Computed values

B on Se's site in MgZn7Se8 in F-43m (an ordered alloy, on the 16e site with 4 Zn neighbours at a mean 2.47 Å) was studied in r2SCAN with HSE06 band edges, where its ZPL (e⁻ capture at q = 0) equals 1.36 eV, its Franck–Condon shift for electron capture at charge 0 equals 1.12 eV, its ⟨ħω⟩ (e⁻ capture, initial q = 0) equals 14 meV, its HR factor S, lower limit (e⁻ capture, charge state 0) equals 79.0 and its classical barrier for nonradiative electron capture in the 0 charge state equals 0.01 eV.
Palladium in an interstitial position (Pd$_{i}$) in hexagonal germanium(IV) oxide was studied in DD-RSH-CAM (remark: a lower state may be missing; this method missed its lab check on levels), where its ZPL (e⁻ capture at q = +2) equals 5.28 eV, its Franck–Condon shift for electron capture at charge +2 equals 1.69 eV, its ⟨ħω⟩ (e⁻ capture, initial q = +2) equals 55 meV, its classical barrier for nonradiative electron capture in the +2 charge state equals 1.92 eV, its emission peak energy for radiative electron capture in charge state +2 equals 3.60 eV and its photoluminescence linewidth at room temperature for recombination of a conduction-band electron with the defect in charge state +2 equals 0.81 eV.
Within r2SCAN+rVV10 with HSE06 band edges, a gadolinium dopant on a molybdenum site (Gd$_{Mo}$) in 2H-molybdenum(IV) selenide (remark: the carriers may be the host's own; this method missed its lab check on levels) is found to have a ZPL (e⁻ capture at q = 0) of 1.05 eV, a Franck–Condon shift for electron capture at charge 0 of 0.02 eV and a photoluminescence linewidth at room temperature for recombination of a conduction-band electron with the defect in charge state 0 of 0.08 eV.
Within r2SCAN with HSE06 band edges, a rhodium dopant on an aluminum site (Rh$_{Al}$) in Al$_{8}$As$_{7}$Sb in No. 216 (ordered alloy, 16e site, 3 As + 1 Sb neighbours at a mean 2.49 Å) is found to have a ZPL (e⁻ capture at q = +1) of 1.01 eV, a Franck–Condon shift for electron capture at charge +1 of 0.20 eV, a ⟨ħω⟩ (e⁻ capture, initial q = +1) of 27 meV, a HR factor S, lower limit (e⁻ capture, charge state +1) of 7.6, a classical barrier for nonradiative electron capture in the +1 charge state of 0.79 eV and a photoluminescence linewidth at room temperature for recombination of a conduction-band electron with the defect in charge state +1 of 0.25 eV.
Within DD-RSH-CAM, Ga on Mg's site in Mg3CdTe4 in P-43m (an ordered alloy) (remark: a charge may not be stable; this method missed its lab check on levels) is found to have a ZPL position for hole capture by a center of charge 0 of 2.53 eV, a reorganization energy for hole capture by the q = 0 defect of 0.51 eV, an average phonon energy for hole capture in charge state 0 of 18 meV, a lower limit on the Huang–Rhys factor for hole capture by a center of charge 0 of 28.8, a classical barrier height E$_{b}$ for nonradiative h⁺ capture at q = 0 of 1.99 eV and a vertical emission energy for radiative hole capture by the 0 state of 2.02 eV.
Within DD-RSH-CAM, a copper dopant on a zinc site (Cu$_{Zn}$) in S$_{3}$SeZn$_{4}$ in No. 215 (chemically ordered alloy) (remark: this method missed its lab check on levels) is found to have a ZPL position for hole capture by a center of charge -1 of 2.11 eV, a reorganization energy for hole capture by the q = -1 defect of 0.27 eV, an average phonon energy for hole capture in charge state -1 of 30 meV, a lower limit on the Huang–Rhys factor for hole capture by a center of charge -1 of 8.8, a classical barrier height E$_{b}$ for nonradiative h⁺ capture at q = -1 of 3.21 eV and a vertical emission energy for radiative hole capture by the -1 state of 1.84 eV.
Within DD-RSH-CAM, palladium in an interstitial position (Pd$_{i}$) in rhombohedral lanthanum aluminium oxide in No. 167 (remark: a lower state may be missing; this method missed its lab check on levels) is found to have a ZPL position for hole capture by a center of charge +1 of 3.32 eV, a reorganization energy for hole capture by the q = +1 defect of 1.37 eV, an average phonon energy for hole capture in charge state +1 of 72 meV, a lower limit on the Huang–Rhys factor for hole capture by a center of charge +1 of 19.1, a classical barrier height E$_{b}$ for nonradiative h⁺ capture at q = +1 of 0.69 eV and a vertical emission energy for radiative hole capture by the +1 state of 1.95 eV.
Within HSE, a lithium dopant on an aluminum site (Li$_{Al}$) in AlGa$_{3}$P$_{4}$ in No. 215 (chemically ordered alloy) (remark: not converged with the cell's size; a charge may not be stable) is found to have a ZPL (e⁻ capture at q = -1) of 1.68 eV, a Franck–Condon shift for electron capture at charge -1 of 0.38 eV, a ⟨ħω⟩ (e⁻ capture, initial q = -1) of 34 meV, a HR factor S, lower limit (e⁻ capture, charge state -1) of 11.1, a classical barrier for nonradiative electron capture in the -1 charge state of 1.12 eV and an emission peak energy for radiative electron capture in charge state -1 of 1.30 eV.
Palladium in an interstitial position (Pd$_{i}$) in calcium difluoride (CaF$_{2}$) in No. 225 was studied in DD-RSH-CAM (remark: a lower state may be missing; this method missed its lab check on levels), where its ZPL (e⁻ capture at q = +2) equals 7.29 eV, its Franck–Condon shift for electron capture at charge +2 equals 2.37 eV, its ⟨ħω⟩ (e⁻ capture, initial q = +2) equals 54 meV, its HR factor S, lower limit (e⁻ capture, charge state +2) equals 43.8, its classical barrier for nonradiative electron capture in the +2 charge state equals 2.56 eV and its emission peak energy for radiative electron capture in charge state +2 equals 4.92 eV.
An iridium dopant on an aluminum site (Ir$_{Al}$) in Al$_{3}$GaP$_{4}$ in No. 215 (chemically ordered alloy) was studied in r2SCAN with HSE06 band edges, where its ZPL (e⁻ capture at q = +1) equals 1.29 eV, its Franck–Condon shift for electron capture at charge +1 equals 0.19 eV, its ⟨ħω⟩ (e⁻ capture, initial q = +1) equals 36 meV, its HR factor S, lower limit (e⁻ capture, charge state +1) equals 5.4, its classical barrier for nonradiative electron capture in the +1 charge state equals 1.59 eV and its photoluminescence linewidth at room temperature for recombination of a conduction-band electron with the defect in charge state +1 equals 0.25 eV.
A vanadium dopant on a boron site in Al$_{7}$BN$_{8}$ in No. 8 (chemically ordered alloy) was studied in HSE (remark: this method missed its lab check on levels), where its ZPL (e⁻ capture at q = +1) equals 3.17 eV, its Franck–Condon shift for electron capture at charge +1 equals 0.87 eV, its ⟨ħω⟩ (e⁻ capture, initial q = +1) equals 94 meV, its HR factor S, lower limit (e⁻ capture, charge state +1) equals 9.2, its classical barrier for nonradiative electron capture in the +1 charge state equals 1.51 eV and its emission peak energy for radiative electron capture in charge state +1 equals 2.30 eV.
Within DD-RSH-CAM, a hafnium dopant on a cadmium site (Hf$_{Cd}$) in sphalerite-type cadmium(II) telluride is found to have a ZPL position for hole capture by a center of charge +1 of 1.33 eV, a reorganization energy for hole capture by the q = +1 defect of 0.28 eV, an average phonon energy for hole capture in charge state +1 of 18 meV, a lower limit on the Huang–Rhys factor for hole capture by a center of charge +1 of 15.8, a classical barrier height E$_{b}$ for nonradiative h⁺ capture at q = +1 of 1.00 eV and a vertical emission energy for radiative hole capture by the +1 state of 1.05 eV.
A calcium dopant on a scandium site (Ca$_{Sc}$) in Al$_{7}$N$_{8}$Sc in No. 8 (chemically ordered alloy) was studied in r2SCAN with HSE06 band edges + a polaron self-interaction correction (remark: this method missed its lab check on levels), where its ZPL (e⁻ capture at q = 0) equals 3.64 eV, its Franck–Condon shift for electron capture at charge 0 equals 0.72 eV, its ⟨ħω⟩ (e⁻ capture, initial q = 0) equals 73 meV, its HR factor S, lower limit (e⁻ capture, charge state 0) equals 9.9, its classical barrier for nonradiative electron capture in the 0 charge state equals 2.94 eV and its photoluminescence linewidth at room temperature for recombination of a conduction-band electron with the defect in charge state 0 equals 0.58 eV.
Within r2SCAN with HSE06 band edges, Si on P's site in InAl3P4 in P-43m (an ordered alloy) (remark: this method missed its lab check on levels) is found to have a ZPL (e⁻ capture at q = 0) of 1.63 eV, a Franck–Condon shift for electron capture at charge 0 of 0.25 eV, a ⟨ħω⟩ (e⁻ capture, initial q = 0) of 37 meV, a HR factor S, lower limit (e⁻ capture, charge state 0) of 6.9, a classical barrier for nonradiative electron capture in the 0 charge state of 1.87 eV and a photoluminescence linewidth at room temperature for recombination of a conduction-band electron with the defect in charge state 0 of 0.29 eV.
Within r2SCAN with HSE06 band edges, palladium in an interstitial position (Pd$_{i}$) in rhombohedral barium metatitanate in No. 160 (remark: a lower state may be missing; a charge may not be stable) is found to have a ZPL position for hole capture by a center of charge +1 of 3.02 eV, a reorganization energy for hole capture by the q = +1 defect of 1.20 eV, an average phonon energy for hole capture in charge state +1 of 61 meV, a lower limit on the Huang–Rhys factor for hole capture by a center of charge +1 of 19.5, a classical barrier height E$_{b}$ for nonradiative h⁺ capture at q = +1 of 0.70 eV and a photoluminescence linewidth at room temperature for recombination of a valence-band hole with the defect in charge state +1 of 0.70 eV.
Within r2SCAN+rVV10 with HSE06 band edges, Ag on Hf's site in 1T-HfS2 in P-3m1 (remark: a lower state may be missing) is found to have a ZPL position for hole capture by a center of charge -2 of 0.94 eV, a reorganization energy for hole capture by the q = -2 defect of 0.48 eV, an average phonon energy for hole capture in charge state -2 of 22 meV, a lower limit on the Huang–Rhys factor for hole capture by a center of charge -2 of 21.2, a classical barrier height E$_{b}$ for nonradiative h⁺ capture at q = -2 of 0.11 eV and a photoluminescence linewidth at room temperature for recombination of a valence-band hole with the defect in charge state -2 of 0.38 eV.
Na on Al's site in Al4Sb3As in P-43m (an ordered alloy) was studied in r2SCAN+rVV10 with HSE06 band edges, where its ZPL position for hole capture by a center of charge -2 equals 0.74 eV, its reorganization energy for hole capture by the q = -2 defect equals 0.14 eV and its classical barrier height E$_{b}$ for nonradiative h⁺ capture at q = -2 equals 0.66 eV.
A K substitutional on Zn in MgZnO2 in Pmc21, No. 26 (an ordered alloy) was studied in r2SCAN with HSE06 band edges + a polaron self-interaction correction (remark: this method missed its lab check on levels), where its ZPL (e⁻ capture at q = 0) equals 2.40 eV, its Franck–Condon shift for electron capture at charge 0 equals 0.88 eV, its ⟨ħω⟩ (e⁻ capture, initial q = 0) equals 54 meV, its HR factor S, lower limit (e⁻ capture, charge state 0) equals 16.4, its classical barrier for nonradiative electron capture in the 0 charge state equals 0.65 eV and its photoluminescence linewidth at room temperature for recombination of a conduction-band electron with the defect in charge state 0 equals 0.58 eV.
Cu on Al's site in luzonite Ga3AlAs4 in P-43m (an ordered alloy) was studied in DD-RSH-CAM (remark: this method missed its lab check on levels), where its ZPL (e⁻ capture at q = -1) equals 0.77 eV, its Franck–Condon shift for electron capture at charge -1 equals 0.18 eV, its ⟨ħω⟩ (e⁻ capture, initial q = -1) equals 20 meV, its HR factor S, lower limit (e⁻ capture, charge state -1) equals 9.0, its classical barrier for nonradiative electron capture in the -1 charge state equals 0.47 eV and its emission peak energy for radiative electron capture in charge state -1 equals 0.59 eV.
Within r2SCAN with HSE06 band edges, gold in an interstitial position (Au$_{i}$) in zircon (ZrSiO$_{4}$) (remark: a lower state may be missing; the guest may have taken a host atom's site; the carriers may be the host's own) is found to have a ZPL position for hole capture by a center of charge -1 of 3.97 eV, a reorganization energy for hole capture by the q = -1 defect of 2.09 eV and a photoluminescence linewidth at room temperature for recombination of a valence-band hole with the defect in charge state -1 of 0.83 eV.
Within r2SCAN with HSE06 band edges, Bi on Sc's site in cubic Sc2O3 in Ia-3 (on the 8a site with 6 O neighbours at a mean 2.12 Å) is found to have a ZPL (e⁻ capture at q = +2) of 3.72 eV, a Franck–Condon shift for electron capture at charge +2 of 1.25 eV, a ⟨ħω⟩ (e⁻ capture, initial q = +2) of 76 meV, a HR factor S, lower limit (e⁻ capture, charge state +2) of 16.5, a classical barrier for nonradiative electron capture in the +2 charge state of 1.23 eV and a photoluminescence linewidth at room temperature for recombination of a conduction-band electron with the defect in charge state +2 of 0.76 eV.
Within r2SCAN+rVV10 with HSE06 band edges, silver in an interstitial position (Ag$_{i}$) in stibnite diantimony trisulfide (remark: a lower state may be missing) is found to have a ZPL position for hole capture by a center of charge -1 of 1.12 eV, a reorganization energy for hole capture by the q = -1 defect of 0.35 eV, an average phonon energy for hole capture in charge state -1 of 20 meV, a lower limit on the Huang–Rhys factor for hole capture by a center of charge -1 of 17.3, a classical barrier height E$_{b}$ for nonradiative h⁺ capture at q = -1 of 0.41 eV and a photoluminescence linewidth at room temperature for recombination of a valence-band hole with the defect in charge state -1 of 0.33 eV.
Within DD-RSH-CAM, a hafnium dopant on an aluminum site (Hf$_{Al}$) in Al$_{2}$AsSb in No. 115 (chemically ordered alloy) (remark: this method missed its lab check on levels) is found to have a ZPL position for hole capture by a center of charge 0 of 1.18 eV, a reorganization energy for hole capture by the q = 0 defect of 0.15 eV, an average phonon energy for hole capture in charge state 0 of 27 meV, a lower limit on the Huang–Rhys factor for hole capture by a center of charge 0 of 5.6, a classical barrier height E$_{b}$ for nonradiative h⁺ capture at q = 0 of 1.74 eV and a vertical emission energy for radiative hole capture by the 0 state of 1.03 eV.